DFT results

crystal; case; method; remark; shortest bond length Al-O [Å]; longest bond length Al-O [Å]
clean α-Al2O3(0001); "surface Al atom (bonded to 5 O; 0.7 Å below the adsorbate-free surface's top heavy atom) beside reacted SiCl2 (split into Si (on O) and 2 × Cl (on Al)), surface coverage 0.73 nm⁻²"; r²SCAN+rVV10; other products may be lower; 1.71; 2.11